DFT results

Task: estimate the r2SCAN+rVV10 result for the reaction AsH3(g) + Cl* → AsH2* + HCl(g) (exchange with a surface group; the molecule's H atom bonds to the surface group's Cl atom, and the rest of the molecule stays on the surface) at a surface Ga atom on otherwise bare GaAs(111)A-(2 × 2) surface (a neighbouring As bears H, 1.66 nm² cell).
Answer: Bader partial charge of the reacting gallium atom at the transition state 0.84 e, Bader partial charge of the reacting chlorine atom at the transition state -0.48 e, Bader partial charge of the reacting arsenic atom at the transition state 0.18 e and Bader partial charge of the reacting hydrogen atom at the transition state 0.26 e

Q: What does r2SCAN+rVV10 give for the reaction O-GaMe2* + glycol → O-GaMe(OCH2CH2OH)* + CH4 (co-reactant's ligand exchange; following O-H* + GaMe3 → O-GaMe2* + CH4; the grafted Ga is bonded to one O and one OH of the surface) on α-cristobalite SiO2(101) with 4.9 single silanols per nm² (1.63 nm² cell) (remark: charges from the smooth valence density)?
A: The AIM charge of the reacting Ga atom in the transition structure is 1.62 e and the AIM charge of the reacting C atom in the transition structure is -0.53 e.

Q: What does r2SCAN+rVV10 give for the etch step *GaBr2 + HBr(g) → *GaBr2-Br + H (on 1 P), where Br is shared with Ga (HBr splitting its H-Br bond; once the site has reacted with 2 HBr) on GaP (110) surface, no adsorbates (1.25 nm² cell) (remark: the saddle covers only a later part of the step)?
A: The atomic charge of the reacting Ga atom at the transition state from Bader analysis is 1.25 e, the atomic charge of the reacting P atom at the transition state from Bader analysis is -0.12 e, the atomic charge of the reacting Br atom at the transition state from Bader analysis is -0.60 e and the atomic charge of the reacting H atom at the transition state from Bader analysis is -0.45 e.

Q: What does r2SCAN+rVV10 give for the reaction O-GaEt2* + H2O → O-GaEt(OH)* + C2H6 (co-reactant's ligand exchange; following O-H* + GaEt3 → O-GaEt2* + C2H6; the grafted Ga is bonded to one O and one OH of the surface) on hydroxylated α-Al2O3(0001), with 15.3 bridging OH per nm² (1.37 nm² cell) (remark: charges from the smooth valence density)?
A: The AIM charge of the reacting Ga atom in the transition structure is 1.60 e, the AIM charge of the reacting C atom in the transition structure is -0.41 e, the AIM charge of the reacting O atom in the transition structure is -1.28 e and the AIM charge of the reacting H atom in the transition structure is 0.43 e.